Computed values

Calculations on the barium strontium indium antimonide Ba2SrIn2Sb4 (C2/m) with r²SCAN+rVV10 yield a plasma frequency of 0.96 eV, a rms Fermi velocity of 3.72 ×10⁵ m/s, a resistivity times mean free path of 209 ×10⁻¹⁶ Ω m², a lowest plasma frequency of 0.63 eV, a highest plasma frequency of 1.17 eV and a resistivity times mean free path along best axis of 159 ×10⁻¹⁶ Ω m².
Calculations on intermetallic Ca2YPt (Amm2) with DFT-r2SCAN yield a plasma frequency of 3.12 eV, a rms Fermi velocity of 4.39 ×10⁵ m/s, a resistivity times mean free path of 23.5 ×10⁻¹⁶ Ω m², a lowest plasma frequency of 2.30 eV, a highest plasma frequency of 3.59 eV and a resistivity times mean free path along best axis of 19.0 ×10⁻¹⁶ Ω m².
With DFT-r2SCAN, we obtain for intermetallic V2Pd4Pt3 (C2/m) a plasma frequency of 2.57 eV, a rms Fermi velocity of 2.15 ×10⁵ m/s, a resistivity times mean free path of 17.9 ×10⁻¹⁶ Ω m², a lowest plasma frequency of 1.94 eV, a highest plasma frequency of 3.38 eV and a resistivity times mean free path along best axis of 10.7 ×10⁻¹⁶ Ω m².
Calculations on the magnesium palladium arsenide MgPd6As (P4/mmm) with DFT-r2SCAN yield a plasma frequency of 4.12 eV, a rms Fermi velocity of 3.87 ×10⁵ m/s, a resistivity times mean free path of 13.5 ×10⁻¹⁶ Ω m², a lowest plasma frequency of 3.98 eV, a highest plasma frequency of 4.37 eV and a resistivity times mean free path along best axis of 12.3 ×10⁻¹⁶ Ω m².
Calculations on the yttrium manganese aluminum carbide Y2Mn4Al3C3 (C2/c) with DFT-r2SCAN yield a plasma frequency of 1.89 eV, a rms Fermi velocity of 2.02 ×10⁵ m/s, a resistivity times mean free path of 30.7 ×10⁻¹⁶ Ω m², a lowest plasma frequency of 1.77 eV, a highest plasma frequency of 2.08 eV and a resistivity times mean free path along best axis of 27.7 ×10⁻¹⁶ Ω m².
With DFT-r2SCAN, we obtain for intermetallic CaPdCd (Pnma) a plasma frequency of 4.66 eV, a rms Fermi velocity of 6.73 ×10⁵ m/s, a resistivity times mean free path of 16.2 ×10⁻¹⁶ Ω m², a lowest plasma frequency of 4.56 eV, a highest plasma frequency of 4.81 eV and a resistivity times mean free path along best axis of 15.4 ×10⁻¹⁶ Ω m².
Calculations on intermetallic Ti5WSn2 (I4/mmm) with DFT-r2SCAN yield a plasma frequency of 3.06 eV, a rms Fermi velocity of 2.77 ×10⁵ m/s, a resistivity times mean free path of 15.8 ×10⁻¹⁶ Ω m², a lowest plasma frequency of 3.05 eV, a highest plasma frequency of 3.06 eV and a resistivity times mean free path along best axis of 14.0 ×10⁻¹⁶ Ω m².
Calculations on the lutetium titanium silicide LuTiSi (P4/nmm) with DFT-r2SCAN yield a plasma frequency of 2.88 eV, a rms Fermi velocity of 3.75 ×10⁵ m/s, a resistivity times mean free path of 23.6 ×10⁻¹⁶ Ω m², a lowest plasma frequency of 1.71 eV, a highest plasma frequency of 3.32 eV and a resistivity times mean free path along best axis of 18.4 ×10⁻¹⁶ Ω m².
With DFT-r2SCAN, we obtain for intermetallic ZrAu9 (C2/m) a plasma frequency of 4.39 eV, a rms Fermi velocity of 6.10 ×10⁵ m/s, a resistivity times mean free path of 17.0 ×10⁻¹⁶ Ω m², a lowest plasma frequency of 3.97 eV, a highest plasma frequency of 4.75 eV and a resistivity times mean free path along best axis of 15.8 ×10⁻¹⁶ Ω m².
Calculations on the iron iridium oxide FeIrO4 (P2/c) with r²SCAN+U yield a plasma frequency of 1.65 eV, a rms Fermi velocity of 1.73 ×10⁵ m/s, a resistivity times mean free path of 35.0 ×10⁻¹⁶ Ω m², a lowest plasma frequency of 1.30 eV, a highest plasma frequency of 2.04 eV and a resistivity times mean free path along best axis of 23.7 ×10⁻¹⁶ Ω m².
With DFT-r2SCAN, we obtain for intermetallic La2Ru2In (C2/c) a plasma frequency of 2.23 eV, a rms Fermi velocity of 3.30 ×10⁵ m/s, a resistivity times mean free path of 35.0 ×10⁻¹⁶ Ω m², a lowest plasma frequency of 1.59 eV, a highest plasma frequency of 2.81 eV and a resistivity times mean free path along best axis of 22.8 ×10⁻¹⁶ Ω m².
Calculations on the bismuth tin telluride BiSn2Te4 (Fdd2) with r²SCAN+rVV10 yield a plasma frequency of 1.87 eV, a rms Fermi velocity of 3.80 ×10⁵ m/s, a resistivity times mean free path of 56.2 ×10⁻¹⁶ Ω m², a lowest plasma frequency of 1.53 eV, a highest plasma frequency of 2.04 eV and a resistivity times mean free path along best axis of 47.8 ×10⁻¹⁶ Ω m².